Simulation summary

Q: What does MACE-MPA-0 (machine-learned potential) give for ZnGeSbAs in I212121, #24?
A: The formation enthalpy is -0.06 eV atom⁻¹.

Q: What does BEEF-vdW give for PtRh3Ir3 in R-3, #148 (remark: doubtful: it includes the strain energy of another functional's geometry)?
A: The formation enthalpy is 0.02 eV atom⁻¹.

Q: What does MACE-MPA-0 (machine-learned potential) give for GaRu3NiY4 in Cm, #8?
A: The formation enthalpy is -0.44 eV atom⁻¹.

Task: estimate the DFT (PBEsol) result for HfTaGe in P4/nmm.
Answer: formation enthalpy -0.61 eV atom⁻¹